Calculated properties

1. amorphous Al<sub>2</sub>O<sub>3</sub> surface with an OH density of 7.2 nm⁻², reaction O-H* + Ru(EtCp)2 → O-Ru(EtCp)* + EtCpH (Ru(EtCp)2 = bis(ethylcyclopentadienyl)ruthenium) at a full inhibitor layer of ethanol (bound by EtOH + OH* → C2H5O* + H2O; 5.4 per nm²), 1.11 nm² slab cell, gas phase at 10 Pa: transition-state theory on HSE06-D3(BJ)//r²SCAN+rVV10 (remark: not checked against measurements; a higher saddle may lie on the way; from a constrained structure, not a true saddle; one patch of a glass that a learned potential made; the slab has a lower form; with estimated vibrations) Arrhenius activation energy of the reaction from the adsorbed state (250 °C) 4.71 eV, log10 of the rate constant of the reaction from the adsorbed state in s⁻¹ (250 °C) -33.5, log10 of the reaction probability per collision (250 °C) -45.7
2. bare TiN(100), reaction HfCl4 → HfCl3* + Cl* at a full inhibitor layer of acetylacetone (enol) (bound by Hacac → C5H7O2* + ½ H2; 3.4 per nm²), 1.78 nm² cell, gas at 10 Pa: transition-state theory on r²SCAN+rVV10 (remark: not checked against measurements; from a constrained structure, not a true saddle; with estimated vibrations) Arrhenius activation energy of the reaction from the adsorbed state (250 °C) 0.60 eV, log10 of the prefactor of the reaction from the adsorbed state in s⁻¹ (250 °C) 11.6, log10 of the rate constant of the reaction from the adsorbed state in s⁻¹ (250 °C) 5.8, log10 of the reverse rate constant in s⁻¹ (250 °C) 9.7, log10 of the forward rate per site in s⁻¹, ignoring the reverse reaction (250 °C) -3.9
3. methylated a-SiO<sub>2</sub> slab modeling SiOCH, bearing 2.8 Si-CH<sub>3</sub> groups and 1.4 OH groups per nm², reaction O-H* + Hf(MeCp)2Me2 → O-Hf(MeCp)2Me* + CH4 (Hf(MeCp)2Me2 = dimethylbis(methylcyclopentadienyl)hafnium), 1.45 nm² slab cell, gas phase at 10 Pa: transition-state theory on ωB97M-V//r²SCAN+rVV10 (remark: r2SCAN+rVV10 missed its lab check on sticking probabilities; one patch of a glass that a learned potential made; the slab may have a lower form) Arrhenius activation energy of the reaction from the adsorbed state (250 °C) 0.42 eV, log10 of the rate constant of the reaction from the adsorbed state in s⁻¹ (250 °C) 7.2, log10 of the reverse rate constant in s⁻¹ (250 °C) -13.0, log10 of the reaction probability per collision (250 °C) -3.1
4. bare Ru(0001), reaction Hf(NMe2)4 → C8H23HfN4* + H* (by C-H scission; Hf(NMe2)4 = tetrakis(dimethylamido)hafnium), 1.01 nm² cell, gas at 10 Pa: transition-state theory on r²SCAN+rVV10 (remark: this method missed its lab check on sticking probabilities; crowded by its periodic images) Arrhenius activation energy of the reaction from the adsorbed state (250 °C) 0.32 eV, log10 of the prefactor of the reaction from the adsorbed state in s⁻¹ (250 °C) 13.1, log10 of the rate constant of the reaction from the adsorbed state in s⁻¹ (250 °C) 10.1, log10 of the reverse rate constant in s⁻¹ (250 °C) 3.9, log10 of the reaction probability per collision (250 °C) 0.0